Computed values

Compound	Space group	Functional	Mean atomic volume [Å^3/atom]
SmNaSe<sub>2</sub>	R3m	r²SCAN+rVV10	27